RbAuPo2 [P4/mbm, no. 127] was studied in r²SCAN+rVV10, where its D(EF) with spin-orbit interaction equals 0.17 per eV per atom.

Within r2SCAN meta-GGA, Th3Cu4P4O2 [I4/mmm, no. 139] is found to have a D(EF) with spin-orbit interaction of 0.20 per eV per atom.

Within r2SCAN meta-GGA, Nb4SnGeB2 [P-6m2] is found to have a D(EF) with spin-orbit interaction of 0.53 per eV per atom.

GaPo [P-6m2] was studied in r²SCAN+rVV10, where its D(EF) with spin-orbit interaction equals 0.019 per eV per atom.

Sr2AuGa [P21/m, no. 11] was studied in r2SCAN meta-GGA, where its D(EF) with spin-orbit interaction equals 0.63 per eV per atom.

Pd3Pt2Zn3 [Immm, no. 71] was studied in r2SCAN meta-GGA, where its D(EF) with spin-orbit interaction equals 0.36 per eV per atom.

Within r2SCAN meta-GGA, CeAc3N4 [Pmn21, no. 31] is found to have a D(EF) with spin-orbit interaction of 0.36 per eV per atom.

Mg4PtCu2 [R-3m, no. 166] was studied in r2SCAN meta-GGA, where its D(EF) with spin-orbit interaction equals 0.35 per eV per atom and its spin-orbit-corrected cohesive energy E_coh equals 3.12 eV atom⁻¹.

Within r2SCAN meta-GGA, YPdPtZn [R3m, no. 160] is found to have a D(EF) with spin-orbit interaction of 0.42 per eV per atom.

Within r2SCAN meta-GGA, Hf5Al3 [P63/mcm] is found to have a D(EF) with spin-orbit interaction of 0.81 per eV per atom and a spin-orbit-corrected cohesive energy E_coh of 5.46 eV atom⁻¹.

Within r2SCAN meta-GGA, Pt5Al [Cmmm] is found to have a D(EF) with spin-orbit interaction of 0.83 per eV per atom and a spin-orbit-corrected cohesive energy E_coh of 5.36 eV atom⁻¹.

Y4SbP2 [Cmcm, no. 63] was studied in r²SCAN+rVV10, where its D(EF) with spin-orbit interaction equals 0.59 per eV per atom.

Within r2SCAN meta-GGA, Mg3In2Sn3 [Immm, no. 71] is found to have a D(EF) with spin-orbit interaction of 0.38 per eV per atom.

Pr3Pt4 [R-3] was studied in r2SCAN meta-GGA, where its D(EF) with spin-orbit interaction equals 0.47 per eV per atom.

Within r2SCAN meta-GGA, HfCo5 [Cmmm, no. 65] is found to have a D(EF) with spin-orbit interaction of 0.63 per eV per atom and a spin-orbit-corrected cohesive energy E_coh of 4.92 eV atom⁻¹.

Within r2SCAN meta-GGA, V6W5Al [Cmmm, no. 65] is found to have a D(EF) with spin-orbit interaction of 0.91 per eV per atom and a spin-orbit-corrected cohesive energy E_coh of 5.88 eV atom⁻¹.